First-principles data

Task: estimate the HSE06+D3(BJ) result for a neutral Ti-on-Hf antisite in Hf2TiV2Se10 (space group P-3m1) (45-atom cell, from the pure elements) (remark: doubtful: it includes the strain energy of another functional's geometry).
Answer: energy of formation 0.88 eV

Q: What does hybrid DFT (HSE06) give for vanadium on the Cu site in khatyrkite (Al$_2$Cu) (dopant: V, 12.5%)?
A: The N(E) within ~0.4 eV of E$_F$ is 0.338 states/eV per atom.